Simulation summary

* 4H-silicon carbide, Zn atom occupying a Si lattice site, 4H polytype, charge +1, spin 3/2, on the hexagonal site of Si, about C3v symmetry, nucleus: C with 3 Si at 1.87 Å and 1 Zn at 2.08 Å, with the most spin, mean of 4 alike: hybrid DFT (HSE06) ¹³C hyperfine A-tensor eigenvalue closest to zero -0.75 MHz, middle principal component of the carbon-13 HFC tensor (ordered by magnitude) -1.01 MHz, ¹³C hyperfine tensor eigenvalue with the largest absolute value 36.5 MHz, core-polarization correction to the ¹³C Fermi-contact hyperfine coupling -16.5 MHz
* diamond (carbon), H–vacancy complex (H_i–v_C), charge -2, spin 1/2, about Cs symmetry, nucleus: C with 4 C at 1.51 to 1.56 Å, 1.51 Å from the atom with the most spin, mean of 2 alike: hybrid DFT (HSE06) ¹³C hyperfine A-tensor eigenvalue closest to zero -4.37 MHz, middle principal component of the carbon-13 HFC tensor (ordered by magnitude) -9.80 MHz, ¹³C hyperfine tensor eigenvalue with the largest absolute value -9.87 MHz, core-polarization correction to the ¹³C Fermi-contact hyperfine coupling 0.79 MHz